First-principles data

When a Li-for-Pd substitution (Li_Pd) (4-fold site) in Pd3YBa2Sb4 (C222) (1 out of 9) is calculated with r2SCAN, the lattice parameter a is 6.768 angstrom, the b is 6.752 angstrom, the c lattice constant is 11.84 angstrom, the average bond length at the dopant site (4 nearest neighbors) is 3.002 angstrom and the lattice volume change on a per-atom basis is 1.402 %.
When an As-for-Ge substitution (As_Ge) (site 2 of 8) in SnSiGe2 (P3m1) (1 out of 24) is calculated with r2SCAN, the lattice parameter a is 4.114 angstrom, the c lattice constant is 27.28 angstrom, the average bond length at the dopant site (4 nearest neighbors) is 2.653 angstrom and the lattice volume change on a per-atom basis is 0.372 %.
When Bi substituting for Te in Sn2S3Te (P3m1) (1 in 4) is calculated with r2SCAN+D3(BJ), the lattice parameter a is 3.746 angstrom, the c lattice constant is 12.73 angstrom, the average bond length at the dopant site (3 nearest neighbors) is 2.919 angstrom and the lattice volume change on a per-atom basis is 2.015 %.
We ran PBEsol on a (001)-oriented slab of SnTa (≈11-Å-thick layer) and found that its lattice parameter a is 5.387 angstrom, its b is 5.387 angstrom, its avg. NN distance r_NN is 2.746 angstrom and its height difference Δz between the highest and lowest atoms is 9.417 angstrom.
We ran r2SCAN on a Pt-for-Cd substitution (Pt_Cd) in stannite copper cadmium tin sulphide (I-42m) (1 out of 4) and found that its lattice parameter a is 5.566 angstrom, its c lattice constant is 10.78 angstrom, its average bond length at the dopant site (4 nearest neighbors) is 2.364 angstrom and its lattice volume change on a per-atom basis is -1.539 %.
When Pd substituting for Pt (site 2 of 3) in ZrTi4Pt3Si8 (Pm) (1 in 6) is calculated with r2SCAN, the lattice parameter a is 7.172 angstrom, the b is 3.648 angstrom, the c lattice constant is 9.488 angstrom, the average bond length at the dopant site (7 nearest neighbors) is 2.586 angstrom and the lattice volume change on a per-atom basis is 0.051 %.
We ran r2SCAN on a Nb-for-Ta substitution (Nb_Ta) in lutetium orthotantalate (LuTaO4) (P2_1/c) (1 out of 8) and found that its lattice parameter a is 7.471 angstrom, its b is 5.240 angstrom, its c lattice constant is 7.484 angstrom, its average bond length at the dopant site (6 nearest neighbors) is 1.994 angstrom and its lattice volume change on a per-atom basis is -0.110 %.
We ran r2SCAN on Al3W (C2/m) and found that its lattice parameter a is 16.35 angstrom, its b is 3.610 angstrom, its c lattice constant is 8.300 angstrom and its β angle of the conventional unit cell is 102.1 deg.
We ran r2SCAN on Hf2Ti5C2N5 (C2/m) and found that its lattice parameter a is 13.43 angstrom, its b is 3.094 angstrom and its c lattice constant is 7.534 angstrom.
When Al5Ga2P4As3 (R3m) is calculated with r2SCAN, the lattice parameter a is 3.931 angstrom and the c lattice constant is 67.38 angstrom.
We ran r2SCAN on Cu2BaP2 (Cmme) and found that its lattice parameter a is 6.067 angstrom, its b is 6.070 angstrom and its c lattice constant is 9.913 angstrom.
When BaKSb (P6_3/mmc) is calculated with HSE06, the lattice parameter a is 6.031 angstrom, the c lattice constant is 7.434 angstrom, the density is 4.229 g/cm³, the avg. NN distance r_NN is 3.560 angstrom and the minimum atomic pair distance r_min is 3.482 angstrom.
We ran PBEsol on a S-for-Cl substitution (S_Cl) in EuFCl (P4/nmm) (1 out of 8) and found that its lattice parameter a is 4.006 angstrom, its c lattice constant is 6.881 angstrom, its average bond length at the dopant site (13 nearest neighbors) is 3.194 angstrom and its lattice volume change on a per-atom basis is -1.119 %.
When HfTa4B6 (P2/m) is calculated with r2SCAN, the lattice parameter a is 3.157 angstrom, the b is 3.323 angstrom, the c lattice constant is 11.50 angstrom, the density is 13.44 g/cm³, the avg. NN distance r_NN is 2.110 angstrom and the average bond length from Hf to its 12 closest atoms is 2.486 angstrom.
When CaZnGe (P31m) is calculated with r2SCAN, the lattice parameter a is 6.956 angstrom and the c lattice constant is 4.371 angstrom.
We ran r2SCAN+rVV10 on an Ir-for-Hg substitution (Ir_Hg) in mercury monoxide (HgO) (P3_221) (8.33% Ir doping) and found that its lattice parameter a is 3.607 angstrom, its c lattice constant is 8.711 angstrom, its average bond length at the dopant site (2 nearest neighbors) is 1.955 angstrom and its lattice volume change on a per-atom basis is -0.541 %.
We ran PBEsol on a (11-20)-oriented slab of ZnCuPt2Sc4 (~9 Å thick ({110} of the parent cubic lattice)) and found that its lattice parameter a is 7.969 angstrom, its b is 7.970 angstrom, its avg. NN distance r_NN is 2.682 angstrom and its height difference Δz between the highest and lowest atoms is 7.134 angstrom.
We ran r2SCAN on Al3GaIn4Sb8 (R3m) and found that its lattice parameter a is 8.990 angstrom and its c lattice constant is 22.06 angstrom.
When NiHf2GeSi (C2/m) is calculated with r2SCAN, the lattice parameter a is 9.718 angstrom, the b is 3.875 angstrom, the c lattice constant is 9.504 angstrom, the density is 10.85 g/cm³, the avg. NN distance r_NN is 2.465 angstrom and the β angle of the conventional unit cell is 118.0 deg.
We ran HSE06 on a S-for-O substitution (S_O) in BiLaCa2O6 (R-3) (2.38% S doping) and found that its lattice parameter a is 6.019 angstrom, its c lattice constant is 14.79 angstrom, its average bond length at the dopant site (4 nearest neighbors) is 2.714 angstrom and its lattice volume change on a per-atom basis is 1.149 %.
When AlIn5P2As4 (P3m1) is calculated with r2SCAN, the lattice parameter a is 4.208 angstrom and the c lattice constant is 20.82 angstrom.
We ran r2SCAN on a Cd-for-Zn substitution (Cd_Zn) in SnZnAsSb (I2_12_12_1) (1 out of 10) and found that its lattice parameter a is 6.103 angstrom, its b is 6.113 angstrom, its c lattice constant is 12.31 angstrom, its average bond length at the dopant site (4 nearest neighbors) is 2.715 angstrom and its lattice volume change on a per-atom basis is 1.110 %.
We ran r2SCAN on an Au-for-Ag substitution (Au_Ag) (next to 2 Ag, 5 Al and 5 Cu) in AlCu2Ag (Pm) (12.5% Au doping) and found that its lattice parameter a is 4.502 angstrom, its b is 2.816 angstrom, its c lattice constant is 8.946 angstrom, its average bond length at the dopant site (12 nearest neighbors) is 2.727 angstrom and its lattice volume change on a per-atom basis is 0.021 %.
When a P-for-Ge substitution (P_Ge) (next to 4 Ge) in SnGe3 (R3m) (16.7% P doping) is calculated with r2SCAN, the lattice parameter a is 4.229 angstrom, the c lattice constant is 19.82 angstrom, the average bond length at the dopant site (4 nearest neighbors) is 2.454 angstrom and the lattice volume change on a per-atom basis is -1.005 %.